{"compound": "half-Heusler ScPtBi", "method": "SCAN", "cell volume per atom [A^3/atom]": 22.3}